{"formula": "am-SiO2 with a surface F concentration of 4.1 at./nm²", "case": "surface Si atom (bonded to 3 O, and to O of the adsorbate; 3.3 Å below the adsorbate-free surface's top heavy atom) beside adsorbed atomic O, surface coverage 0.69 nm⁻²", "xc": "r2SCAN on r2SCAN+rVV10 geometries", "remark": "one small patch, and a learned potential made the glass; the surface is metastable, as it has a lower form; a bond of the surface opens", "Bader effective charge of silicon in the ground state [e]": 3.22, "Si Bader charge (core-hole state, incl. hole charge) [e]": 3.46}
{"formula": "HfO4Si", "sg": "I41/amd, tetragonal", "case": "complex formed by a Si-on-Hf antisite and a vacant O site (SiHf–VO), in the q = +2 charge state", "xc": "r²SCAN", "Q_Si (Bader, single atom at r = 1.3 Å from the defect centre) [e]": 3.23, "O Bader charge averaged over 3 atoms located 1.7 Å from the center of the defect [e]": -1.58, "Q_O (Bader, single atom at r = 2.5 Å from the defect centre) [e]": -1.48, "Q_O (Bader, single atom at r = 2.7 Å from the defect centre) [e]": -1.57, "Q_Hf (Bader, single atom at r = 2.9 Å from the defect centre) [e]": 2.71, "O Bader charge averaged over 2 atoms located 2.9 Å from the center of the defect [e]": -1.55}
{"formula": "Ru(0001), with a quarter layer of O in hcp hollows (2×2)", "case": "Si atom (bonded to H and 2 N, and to O and Ru of the surface) of intact adsorbed SiH2(NMe2)2, coverage 0.99 per nm²", "xc": "r2SCAN on r2SCAN+rVV10 geometries", "remark": "at best metastable, as a reacted form is lower; a bond of the surface opens", "Bader effective charge of silicon in the ground state [e]": 2.79, "Si Bader charge (core-hole state, incl. hole charge) [e]": 2.14, "gain in QTAIM electron population of the adsorbate due to the core hole (exaggerates the charge transfer)": 1.11}
{"formula": "fluorinated m-HfO2(001) with 7.6 bridging F/nm²", "case": "Si atom (in C6H15O3Si; bonded to 3 O, and to O of the surface) of reacted Si(OEt)4 (split into C6H15O3Si (on Hf and O) and C2H5O (on Hf)), surface coverage 0.95 nm⁻²", "xc": "r2SCAN on r2SCAN+rVV10 geometries", "remark": "one of several forms of this termination; the surface is metastable, as it has a lower form; other products may be lower", "Bader effective charge of silicon in the ground state [e]": 3.20, "Si Bader charge (core-hole state, incl. hole charge) [e]": 3.41, "gain in QTAIM electron population of the adsorbate due to the core hole (exaggerates the charge transfer)": 0.26}
{"formula": "β-Si3N4(0001) surface with 6.0 NH2 and 6.0 NH groups per nm²", "case": "Si atom (in a molecule with no bond to the surface; bonded to H and 3 N) of intact adsorbed SiH(NMe2)3, surface coverage 0.67 nm⁻²", "xc": "r2SCAN on r2SCAN+rVV10 geometries", "Bader effective charge of silicon in the ground state [e]": 2.98, "Si Bader charge (core-hole state, incl. hole charge) [e]": 2.72, "gain in QTAIM electron population of the adsorbate due to the core hole (exaggerates the charge transfer)": 0.06}
{"formula": "clean NiSi(010) (Pnma setting, b the shortest axis)", "case": "surface Si atom (bonded to 4 Ni and Si, and to Cl of the adsorbate; level with the adsorbate-free surface's top heavy atom) beside intact adsorbed GaCl3, surface coverage 0.89 nm⁻²", "xc": "r2SCAN on r2SCAN+rVV10 geometries", "remark": "the thin slab distorts; the surface is metastable, as it has a lower form; partly dissociated, with a bond stretched by over 18%; at best metastable, as a reacted form is lower", "Bader effective charge of silicon in the ground state [e]": 0.72, "Si Bader charge (core-hole state, incl. hole charge) [e]": -0.05}
{"formula": "bare Si(100) slab with p(2×2) dimer buckling", "case": "surface Si atom (bonded to 3 Si, and to Hf of the adsorbate; 0.1 Å below the adsorbate-free surface's top heavy atom; one of 2 alike) beside intact adsorbed Hf(NEtMe)4, surface coverage 0.42 nm⁻²", "xc": "r2SCAN on r2SCAN+rVV10 geometries", "Bader effective charge of silicon in the ground state [e]": -0.03, "Si Bader charge (core-hole state, incl. hole charge) [e]": -1.30}
{"formula": "dimer-reconstructed Si0.5Ge0.5(100) bearing OH on Si and H on Ge in all dimers, in an alternating left-right pattern along the row", "case": "surface Si atom (bonded to O, Si and 2 Ge, and to N of the adsorbate; 1.1 Å below the adsorbate-free surface's top heavy atom) beside intact adsorbed Hf(NMe2)4, surface coverage 0.82 nm⁻²", "xc": "r2SCAN on r2SCAN+rVV10 geometries", "remark": "one random arrangement of the alloy; at best metastable, as a reacted form is lower", "Bader effective charge of silicon in the ground state [e]": 1.33, "Si Bader charge (core-hole state, incl. hole charge) [e]": 0.47}
{"formula": "bare CoSi2(111), ending in a Si-Co-Si trilayer", "case": "surface Si atom (bonded to 3 Co and 3 Si, and to C of the adsorbate; 0.1 Å below the adsorbate-free surface's top heavy atom) beside intact adsorbed NiCp2, coverage 0.91 per nm²", "xc": "r2SCAN on r2SCAN+rVV10 geometries", "remark": "partly dissociated, with a bond stretched by over 18%", "Bader effective charge of silicon in the ground state [e]": 0.95, "Si Bader charge (core-hole state, incl. hole charge) [e]": -0.07}
{"formula": "bare Co(0001)", "case": "Si atom (bonded to 3 H and N, and to 2 Co of the surface) of intact adsorbed trisilylamine, coverage 1.19 per nm²", "xc": "r2SCAN on r2SCAN+rVV10 geometries", "remark": "at best metastable, as a reacted form is lower", "Bader effective charge of silicon in the ground state [e]": 2.28, "Si Bader charge (core-hole state, incl. hole charge) [e]": 1.24, "gain in QTAIM electron population of the adsorbate due to the core hole (exaggerates the charge transfer)": 1.07}
{"formula": "cubic O3Y2", "case": "complex formed by Ge substituting for Y and Si substituting for Y (GeY–SiY), charge 0, on the Y site with 6 O at 2.25 to 2.33 Å and the Y site with 6 O at 2.28 Å, atom: Si with 4 O at 1.65 to 1.69 Å, part of the defect", "xc": "r²SCAN", "ground-state partial charge on silicon from Bader analysis [e]": 3.18}
{"formula": "hydroxylated α-Al2O3(0001), with 15.3 bridging OH per nm²", "case": "Si atom (in a molecule with no bond to the surface; bonded to 2 H and 2 N) of intact adsorbed SiH2(NHtBu)2, coverage 0.73 per nm²", "xc": "r2SCAN on r2SCAN+rVV10 geometries", "Bader effective charge of silicon in the ground state [e]": 2.87, "Si Bader charge (core-hole state, incl. hole charge) [e]": 2.45, "gain in QTAIM electron population of the adsorbate due to the core hole (exaggerates the charge transfer)": 0.08}